Simulation summary

Compound  System  Functional  Remark  Result
Cd in place of Zn at the 180° domain wall on (21-30) in wurtzite ZnO  an IDB* with a kink every 2½ cells, whose step moves those kinks, charge 0, one defect per 89 Å² of wall  PBEsol on r²SCAN+rVV10 geometries  not checked against measurements  binding energy to the wall (positive if they attract) 0.027 eV; size of its energy difference between the two domains 0.000 eV
cluster of 6 Sb atoms on Ag(111)  before reaction with the surface  DFT-PBEsol  the same calculation in r2SCAN+rVV10 missed its lab check; a larger cell may hold a lower, longer shape  energy of the heaped or upright form less the flat-lying form 1.09 eV